Calculated properties

When RhMo (space group P-6m2) is calculated with OFR2, the mean density of states in a window of roughly ±0.2 eV centred on EF is 0.932 states/eV per atom and the mean Fermi velocity ⟨vF⟩ is 4.885 10⁵ m/s.
We ran DFT (PBEsol) on AlInTe3 (space group R32) and found that its mean density of states in a window of roughly ±0.2 eV centred on EF is 0.094 states/eV per atom, its Voigt–Reuss–Hill shear modulus is 15.30 GPa, its isotropic Young's modulus in the Voigt–Reuss–Hill (VRH) scheme is 41.88 GPa, its elastic tensor component C11 is 80.37 GPa, its elastic tensor component C12 is 48.65 GPa and its elastic tensor component C13 is 34.61 GPa.
When ordered Ba0.5Sr0.5Cu2O2 (space group I-4m2) is calculated with AM05, the average volume per atom is 15.4 A^3/atom.
We ran DFT (PBEsol) on RuV2 (space group P-3m1) and found that its lowest q = 0 optical phonon frequency ν_opt (minus sign if imaginary) is 204.9 cm^-1, its phonon-limited in-plane resistivity ρab at 300 K is 13.33 micro-ohm cm, its ρc (phonon-limited, 300 K) is 11.22 micro-ohm cm, its λe-ph is 0.304 and its electronic mean free path at T = 300 K is 10.38 nm.
When Ga4Al3P3Sb4 (space group R3m) (+2.25% shear strain between [0001] and [1-100]) is calculated with SevenNet-l3i5 (machine-learned potential), the lowest q = 0 optical phonon frequency ν_opt (minus sign if imaginary) is 29.91 cm^-1.
We ran PET-OMat-S (machine-learned potential) on Ga8In3Cd (space group P-4m2) and found that its highest zone-center phonon frequency of the computed cell is 202.7 cm^-1.
We ran r2SCAN meta-GGA on Ni4ZrTiHfSb4 (space group I-4) (remark: doubtful) and found that its orientationally averaged effective hole mass (harmonic average) is 0.700 mₑ.
When GaZnHfMg (space group Pmmm) ((010) biaxial strain, ε = +0.75%) is calculated with HSE06 hybrid DFT, the lowest q = 0 optical phonon frequency ν_opt (minus sign if imaginary) is 121.5 cm^-1.
We ran r2SCAN meta-GGA on Al7As2Sb5 (space group R3m) (ε_[11-20] = -1%, uniaxial) and found that its average volume per atom is 27.4 A^3/atom.
When TiHfN2S (space group I4mm) ((001) biaxial strain, ε = +1%) is calculated with PET-OMAD-S (machine-learned potential), the lowest q = 0 optical phonon frequency ν_opt (minus sign if imaginary) is 64.35 cm^-1.
When cubic perovskite strontium ferrate(IV) is calculated with HSE06 hybrid DFT, the mean density of states in a window of roughly ±0.4 eV centred on EF is 0.078 states/eV per atom, the spin polarization near EF is 98.74 %, the highest zone-center phonon frequency of the computed cell is 534.4 cm^-1 and the largest atomic spin magnetic moment is 3.638 μB. Measurements on it find an ordered moment of 2.7 μB (cubic perovskite, for Fe, 77 K, stoichiometric, helical order).
We ran r2SCAN meta-GGA on MoWO6 (space group Pma2) and found that its formation enthalpy is -2.18 eV atom⁻¹.
When NbRhSb (space group F-43m) is calculated with DFT (PBEsol), the elastic tensor component C44 is 41.93 GPa, the Poisson's ratio (Hill) is 0.390, the aggregate compressional wave velocity VP is 4.986 km/s, the polycrystalline shear wave velocity is 2.119 km/s and the Debye temperature derived from elastic moduli is 265.8 K.
When GdOF (space group R-3m) is calculated with WC, the largest atomic spin magnetic moment is 6.905 μB.
When ZrAg2KCsS4 (space group P2) is calculated with rSCAN (remark: doubtful: it includes the strain energy of another functional's geometry), the enthalpy of mixing ΔH_mix from the C222 end members K2Ag2ZrS4 and Cs2Ag2ZrS4 is 2.941 meV atom⁻¹.
We ran PET-OMAD-S (machine-learned potential) on Ga3Cd2LiSc6 (space group Immm) and found that its bulk modulus B is 70 GPa.
We ran r2SCAN meta-GGA on Sn4Ni (space group I4/mmm) (+2.4% equibiaxial strain in (001), other strain components zero) (remark: without LO-TO splitting) and found that its highest optical phonon frequency at Γ is 152 cm^-1.
We ran DFT (PBEsol) on aluminum orthovanadate (space group F-43m) (under 4.5 GPa) and found that its calculated minimum direct band gap is 3.733 eV.
When Ga2Pd2YBa (space group P-3m1) is calculated with PET-MAD-S 1.6 (machine-learned potential), the lowest q = 0 optical phonon frequency ν_opt (minus sign if imaginary) is 55.29 cm^-1.
We ran r2SCAN meta-GGA on NaLiRaSnSe4 (space group I-4) (+3.6% uniaxial strain along [001], other dimensions held) and found that its mean NN distance is 2.720 Å, its shortest Sn–neighbor distance in the first coordination shell is 2.543 Å and its maximum first-shell Sn–neighbour separation r_max is 2.543 Å.
We ran DFT (PBEsol) on Al2RuNb (space group P4/mmm) and found that its bulk modulus B is 178 GPa.
When Al2GaAs3 (space group C222_1) is calculated with r2SCAN meta-GGA, the orientationally averaged effective hole mass (harmonic average) is 0.222 mₑ.
When Ga3B2As5 (space group Imm2) is calculated with HSEsol, the calculated minimum direct band gap is 1.298 eV.
When CsHF (space group C2/m) (+1.5% uniaxial deformation along [100], cell otherwise fixed) is calculated with HSE06 hybrid DFT, the calculated energy gap is 7.30 eV.